With DFT-PBEsol, we obtain for the Mn-Fe compound MnFe3 (I4/mmm) (remark: doubtful) a lowest zone-center optical phonon frequency (negative if imaginary) of 204.1 cm^-1. With MACE-MPA-0 (machine-learned potential), we obtain for the hafnium zirconium carbide Hf2Zr2C3 (P-1) a lowest zone-center optical phonon frequency (negative if imaginary) of 123.2 cm^-1. With PET-MAD-S 1.6 (machine-learned potential), we obtain for the Ti-Ta-Al compound Ti2TaAl9 (C2/m) a lowest zone-center optical phonon frequency (negative if imaginary) of 122.7 cm^-1. With DFT-PBEsol, we obtain for the Mo-Fe-Pt-Ni compound MoFePtNi (I-4m2) a lowest zone-center optical phonon frequency (negative if imaginary) of 143.3 cm^-1. With PET-OMat-S (machine-learned potential), we obtain for TaNb3As2P2 (Cm) a lowest zone-center optical phonon frequency (negative if imaginary) of 121.2 cm^-1. With DFT-PBEsol, we obtain for the yttrium aluminum carbide Y6Al2C (Fm-3m) a lowest zone-center optical phonon frequency (negative if imaginary) of 45.83 cm^-1. With MACE-MPA-0 (machine-learned potential), we obtain for the Cr-Pd compound Cr3Pd2 (I4/mmm) (remark: doubtful: it relaxed to a cell whose proportions differ from the given one's by over 8%) a lowest zone-center optical phonon frequency (negative if imaginary) of 90.01 cm^-1. Calculations on the Ba-Rh-Cu compound BaRhCu2 (R3m) with PET-OMat-S (machine-learned potential) yield a lowest zone-center optical phonon frequency (negative if imaginary) of 41.80 cm^-1. With MACE-MPA-0 (machine-learned potential), we obtain for MgCd2SSe2 (Cmc21) a lowest zone-center optical phonon frequency (negative if imaginary) of 40.14 cm^-1. With DFT-PBEsol, we obtain for the Ta-Co-Cu-Al compound TaCoCuAl (P4mm) a lowest zone-center optical phonon frequency (negative if imaginary) of 136.3 cm^-1. With SevenNet-0 (machine-learned potential), we obtain for the lithium calcium iodide Li2CaI4 (C2/m) a lowest zone-center optical phonon frequency (negative if imaginary) of 27.45 cm^-1. Calculations on Sc4Zn (I4/mmm) with PET-OMat-S (machine-learned potential) yield a lowest zone-center optical phonon frequency (negative if imaginary) of 101.9 cm^-1. With DFT-PBEsol, we obtain for InSnBi (F-43m) a lowest zone-center optical phonon frequency (negative if imaginary) of 69.54 cm^-1. Calculations on the Ru-Fe-Rh-Ga compound RuFeRhGa (F-43m) with DFT-r2SCAN yield a lowest zone-center optical phonon frequency (negative if imaginary) of 209.9 cm^-1. Calculations on MgPb2S2Se (P-3m1) with SevenNet-l3i5 (machine-learned potential) yield a lowest zone-center optical phonon frequency (negative if imaginary) of 40.30 cm^-1. Calculations on the Ba-Zn-In compound BaZnIn (C2/m) with DFT-PBEsol yield a lowest zone-center optical phonon frequency (negative if imaginary) of 53.22 cm^-1. With PET-MAD-S 1.6 (machine-learned potential), we obtain for Pt2GeSi2 (P21/m) a lowest zone-center optical phonon frequency (negative if imaginary) of 82.40 cm^-1. Calculations on CoGa2Al6 (P-62m) with DFT-PBEsol yield a lowest zone-center optical phonon frequency (negative if imaginary) of 93.53 cm^-1. With DFT-PBEsol, we obtain for Rb2TeCl2Br4 (I4/m) a lowest zone-center optical phonon frequency (negative if imaginary) of -26.36 cm^-1. With PET-OMAD-S (machine-learned potential), we obtain for LaAg2SnGe (I4mm) a lowest zone-center optical phonon frequency (negative if imaginary) of 21.96 cm^-1. With PET-OMAD-S (machine-learned potential), we obtain for Ga7Al3 (C2/m) (remark: doubtful: it relaxed to a cell whose proportions differ from the given one's by over 8%) a lowest zone-center optical phonon frequency (negative if imaginary) of 49.18 cm^-1. With PET-OMat-S (machine-learned potential), we obtain for the Au-In compound Au2In (I4/mcm) a lowest zone-center optical phonon frequency (negative if imaginary) of 37.06 cm^-1. Calculations on the Mo-Ni-Cu compound MoNi2Cu (P4/mmm) with SevenNet-0 (machine-learned potential) (remark: doubtful: it relaxed to a cell whose proportions differ from the given one's by over 8%) yield a lowest zone-center optical phonon frequency (negative if imaginary) of 152.1 cm^-1. With PET-OMat-S (machine-learned potential), we obtain for the cesium zinc arsenide Cs4ZnAs2 (R-3m) a lowest zone-center optical phonon frequency (negative if imaginary) of 16.58 cm^-1.